compound  symmetry  theory  calculated Eg^dir [eV]
Ge₂As₂Te₅  P3̄m1  HISS  0.690